According to PBEsol ΔSCF on r2SCAN+rVV10 geometries, a surface Zn atom (bonded to 3 O, and to O of the adsorbate; 1.3 Å below the adsorbate-free surface's top heavy atom; one of 2 alike) beside the adsorbed product of the step OH* + H2O2 → OOH* + H2O on hydroxylated wurtzite ZnO(0001) surface with 5.6 OH per nm² in bridge sites (0.92 nm⁻² coverage) (remark: the slab has an unscreened polarization field; the slab's own field lowers the top's lines by roughly 0.2 eV against the substrate's; the product may have lower forms) has a Zn 2p3/2 core-level shift with respect to the substrate line of 0.04 eV.